Al2SnTe (I-42d, tetragonal); HSE06; theoretical Eg^dir: 1.72 eV; theoretical fundamental gap including spin–orbit effects: 1.47 eV
orthorhombic zinc germanium dinitride; HSE06; theoretical Eg^dir: 3.25 eV; theoretical fundamental gap including spin–orbit effects: 3.25 eV [experiment: band gap 3.3 eV (approximate value), band gap 3.4 eV (photoluminescence)]